{"compound": "BiIn2IrO8", "space_group": "Cmmm", "system": "+1.6% biaxial (001) strain at constant perpendicular cell length", "method": "vdW-DF2", "density of states within about 0.4 eV of the Fermi energy [states/eV per atom]": 0.267, "spin polarization near the Fermi level [%]": 14.59, "largest local magnetic moment (spin contribution) [Bohr magnetons]": 0.822}
{"compound": "AlAg3S4", "space_group": "Fmm2", "method": "PBEsol+D3", "density of states within about 0.4 eV of the Fermi energy [states/eV per atom]": 0.615}
{"compound": "Co6BSnPb", "space_group": "F-43m", "method": "AM05", "density of states within about 0.4 eV of the Fermi energy [states/eV per atom]": 1.308, "spin polarization near the Fermi level [%]": -22.77, "largest local magnetic moment (spin contribution) [Bohr magnetons]": 0.348}
{"compound": "Sc2Co2Ge3", "space_group": "Cmcm", "method": "PBEsol", "density of states within about 0.4 eV of the Fermi energy [states/eV per atom]": 0.708}
{"compound": "Pb5Ge6C", "space_group": "Pm", "system": "on the lattice of Sn5Ge6C", "method": "HSE12", "density of states within about 0.4 eV of the Fermi energy [states/eV per atom]": 0.236}
{"compound": "Al2Mn3B2", "space_group": "Cmmm", "system": "non-spin-polarized", "method": "HSE06", "density of states within about 0.4 eV of the Fermi energy [states/eV per atom]": 0.358}
{"compound": "Ba3La6CoRu2", "space_group": "P-31m", "method": "r2SCAN", "density of states within about 0.4 eV of the Fermi energy [states/eV per atom]": 0.986}
{"compound": "In2Co", "space_group": "Fddd", "system": "external pressure of 7.5 GPa", "method": "HSE06", "density of states within about 0.4 eV of the Fermi energy [states/eV per atom]": 0.427}
{"compound": "Ba2SrY3Ag3In3", "space_group": "Imm2", "method": "PBEsol", "density of states within about 0.4 eV of the Fermi energy [states/eV per atom]": 0.721}
{"compound": "Hg6Sr2RaAs6", "space_group": "P-31m", "system": "at the lattice parameters of RaSr2Cd6As6", "method": "PBEsol", "density of states within about 0.4 eV of the Fermi energy [states/eV per atom]": 0.087}
{"compound": "InSbSe4", "space_group": "P-1", "method": "r2SCAN+D3(BJ)", "density of states within about 0.4 eV of the Fermi energy [states/eV per atom]": 0.362}
{"compound": "Ni2PtPd5Co4", "space_group": "P1", "system": "P1 ordering, 35% unlike pairs", "method": "r2SCAN+rVV10", "density of states within about 0.4 eV of the Fermi energy [states/eV per atom]": 0.853, "spin polarization near the Fermi level [%]": -64.67, "largest local magnetic moment (spin contribution) [Bohr magnetons]": 2.179}